DFT results

Q: What does r2SCAN+rVV10 give for one Pd atom on free-standing graphene with a four-atom hole (one C and its three neighbours) (where it lands) (remark: the spin state depends on the k-mesh)?
A: The Pd magnetic moment (Hirshfeld) is 0.00 μ_B and the M_tot is 0 μ_B.